According to TM, a neutral Sb vacancy (V$_\text{Sb}$) (site 2 of 2) in In$_2$Al$_5$As$_5$Sb$_2$ [Cm] (cell size N$_{atoms}$ = 42) (remark: doubtful) has a net spin moment of the cell of 0.996 μB. According to r²SCAN+D3(BJ), a neutral In vacancy (V$_\text{In}$) (site 4 of 4) in In$_4$Se$_3$S [R3m] (cell size N$_{atoms}$ = 32) (remark: doubtful: the moment doesn't fit the electron count, so bands are partly filled on this k-mesh) has a net spin moment of the cell of 0.668 μB and a largest spin moment on one atom of 0.184 μB. At the r2SCAN meta-GGA level, Cr on the Fe site (Cr$_\text{Fe}$) in BaLa$_2$FeS$_5$ [I4/mcm] (substituted fraction x = 1/4) shows a net spin moment of the cell of 16 μB and a largest spin moment on one atom of 3.355 μB. At the rMS-RPBEl level, Zn on the Co site (Zn$_\text{Co}$) in L21 FeCo$_2$Ge (substituted fraction x = 1/16) shows a net spin moment of the cell of 46.12 μB and a largest spin moment on one atom of 3.055 μB. At the WC level, Hg on the In site (Hg$_\text{In}$) in thortveitite-type In$_2$Si$_2$O$_7$ (substituted fraction x = 1/6) shows a net spin moment of the cell of 0.999 μB and a largest spin moment on one atom of 0.162 μB. At the GGA-PBEsol level, Zr on the Y site (Zr$_\text{Y}$) in La$_2$Y$_2$Lu$_2$O$_9$ [P$\bar{3}$m1] (substituted fraction x = 1/6) shows a net spin moment of the cell of 1 μB and a largest spin moment on one atom of 0.064 μB. At the GGA-PBEsol level, Nb on the Sn site (Nb$_\text{Sn}$) in MgGa$_2$SnN$_4$ [I$\bar{4}$2m] (substituted fraction x = 1/4) (remark: doubtful) shows a net spin moment of the cell of 0.183 μB and a largest spin moment on one atom of 0.112 μB. At the r2SCAN meta-GGA level, Ge on the In site (Ge$_\text{In}$) in hexagonal GdInO$_3$ (substituted fraction x = 1/6) (remark: doubtful) shows a net spin moment of the cell of 41.94 μB and a largest spin moment on one atom of 6.749 μB. According to DFT-LDA, a neutral Mg-on-Ge antisite in MgAl2GeN4 [Pm] (32-atom cell) has a net spin moment of the cell of 1.998 μB and a largest spin moment on one atom of 0.568 μB. At the r²SCAN+rVV10 level, a neutral I vacancy (site 1 of 2) in Sc7NiI12 [R-3] (40-atom cell) shows a net spin moment of the cell of 3 μB and a largest spin moment on one atom of 0.697 μB. According to GGA-PBEsol, Al on the Ta site (Al$_\text{Ta}$) in wolframite-type GaTaO$_4$ [P2/c] (substituted fraction x = 1/4) has a net spin moment of the cell of 2 μB and a largest spin moment on one atom of 0.484 μB. According to mBEEF, a neutral I interstitial in AcHgO6I [P312] (27-atom cell) has a net spin moment of the cell of 1 μB and a largest spin moment on one atom of 0.426 μB. At the r2SCAN meta-GGA level, a neutral Rb-on-Ca antisite in Rb2CaMgSb2 [P-4m2] (24-atom cell) shows a net spin moment of the cell of 1 μB and a largest spin moment on one atom of 0.150 μB. At the r2SCAN meta-GGA level, a neutral N vacancy (V$_\text{N}$) in HgZnC$_4$N$_4$S$_4$ [P1] (cell size N$_{atoms}$ = 28) shows a net spin moment of the cell of 1 μB and a largest spin moment on one atom of 0.287 μB. According to MGGAC, neutral H at an interstitial site (H$_\text{i}$) in Al$_5$AsSb$_4$ [I$\bar{4}$] (cell size N$_{atoms}$ = 40) has a net spin moment of the cell of 0.993 μB and a largest spin moment on one atom of 0.234 μB. At the mBEEF level, Sb substituting for Ca in CaLu2O4 [Cmcm] (1 in 4) shows a net spin moment of the cell of 1 μB and a largest spin moment on one atom of 0.358 μB. At the r2SCAN meta-GGA level, a neutral Na vacancy (V$_\text{Na}$) in NaCaIrH$_6$ [F$\bar{4}$3m] (cell size N$_{atoms}$ = 72) shows a net spin moment of the cell of 1 μB and a largest spin moment on one atom of 0.095 μB. At the optB86b-vdW+U+SOC level, Ce on the Sr site (Ce$_\text{Sr}$) in tetragonal SrMoO$_4$ (substituted fraction x = 1/4) shows a net spin moment of the cell of 1.944 μB, a largest spin moment on one atom of 0.952 μB and a largest orbital moment on one atom, in size of 0.580 μB. According to r2SCAN meta-GGA, a neutral As vacancy (V$_\text{As}$) (site 1 of 4) in Ga$_7$AlP$_4$As$_4$ [R3m] (cell size N$_{atoms}$ = 48) (remark: doubtful) has a net spin moment of the cell of 1 μB and a largest spin moment on one atom of 0.120 μB. At the GGA-PBEsol level, Ga on the Sn site (Ga$_\text{Sn}$) in Cs$_2$SnCl$_3$Br [I4mm] (substituted fraction x = 1/5) (remark: doubtful) shows a net spin moment of the cell of 0.105 μB and a largest spin moment on one atom of 0.032 μB. At the r2SCAN meta-GGA level, Cl substituting for Se in Cu2HgSnS2Se2 [Fmm2] (12.5% Cl) shows a net spin moment of the cell of 1 μB and a largest spin moment on one atom of 0.164 μB. According to r2SCAN meta-GGA, Li substituting for Si (site 1 of 3) in 6H-SiC [P63mc] (1 in 24) (remark: doubtful: the moment doesn't fit the electron count, so bands are partly filled on this k-mesh) has a net spin moment of the cell of 1.875 μB and a largest spin moment on one atom of 0.367 μB. According to GGA-PBEsol, Cr on the Cu site (Cr$_\text{Cu}$) in CuI$_2$O$_6$ [P2$_1$] (substituted fraction x = 1/4) has a net spin moment of the cell of 5 μB and a largest spin moment on one atom of 2.417 μB. According to GGA-PBEsol, a neutral As interstitial in In2GaAs3 [P21] (24-atom cell) (remark: doubtful) has a net spin moment of the cell of 0.222 μB and a largest spin moment on one atom of 0.034 μB.